DFT results

PbSiCSn (Pmm2, #25); DFT-LDA (remark: doubtful: it includes the strain energy of another functional's geometry); formation energy per atom: 0.65 eV atom⁻¹
CsAsO2 (P3_121, #152); hybrid DFT (HSE06); formation energy per atom: -1.41 eV atom⁻¹
CSi5 (C222), +3% biaxial strain in the (010) plane; MS0; energy relative to the unstrained structure: 21.41 meV atom⁻¹; avg. in-plane stress (+ = tension): 6.756 GPa
Mg2CuAlS4 (I-42m, #121), constrained to the Mg2CuAlSe4 lattice; SCAN; theoretical minimum direct band gap: 1.749 eV